formula; space group; system; theory; electron band mass [m_0]
Sr2ZrTiO6; Fm-3m; -; LDA+U; 0.56
C₂₀H₁₆Br₂; P1̄, No. 2; at 3 GPa; r²SCAN+D3(BJ); 1.20